Simulation summary

According to HSE06, TiVO3 [R-3] has a theoretical largest energy gap near the Fermi level of 1.334 eV, a theoretical HOMO-LUMO gap of 1.334 eV and a largest atomic spin magnetic moment of 2.401 Bohr magnetons. According to r²SCAN+SOC, a neutral Si vacancy (site 6 of 8) in Pt$_5$Ni$_3$Si$_8$ [#6] (32 atoms per supercell, pure elements as reference) (remark: doubtful: it includes the strain energy of another functional's geometry) has an E$_{form}$ of 0.8 eV. At the r²SCAN+D3(BJ) level, the point defect Mg_Na in sodium hexafluorobismuthate (NaBiF6) [R-3] (1 in 4) (remark: doubtful) shows a total magnetic moment per cell of 0.481 Bohr magnetons and a largest atomic spin magnetic moment of 0.029 Bohr magnetons. At the r²SCAN+rVV10 level, a Mg dopant on a vanadium site in ZnVAlO$_4$ [#74] (1 out of 4) shows an electronic DOS in a window of about ±0.4 eV centered on the Fermi energy of 0.189 states/eV per atom, a near-E$_F$ spin polarization of 100 %, a total magnetic moment per cell of 5 Bohr magnetons and a largest atomic spin magnetic moment of 1.597 Bohr magnetons.